First-principles data

Compound  Symmetry  Method  Remark  net spin moment [μ_B/atom]
In36ReTe18Se17  P3m1  r²SCAN+rVV10  the magnetic order is undecided  0.04